Calculated properties

crystal  symmetry  method  remark  mixing energy relative to ZnS and MgS in the F-43m structure [meV per atom]
Zn3MgS4  P-43m  LDA  doubtful: it includes the strain energy of another functional's geometry  12.72